crystal  space group  case  theory  result  experiment
B2 CoSi(110)  -  5.8-Å-thick slab  DFT-PBEsol  WF 5.02 eV  CoSi (P213): work function 4.87 eV (polycrystal)
TiTaSi2  P-6m2  (11-20) surface, 7.3 Å film  PET-OMAD-S (machine-learned potential)  surface energy 1.96 J/m2  -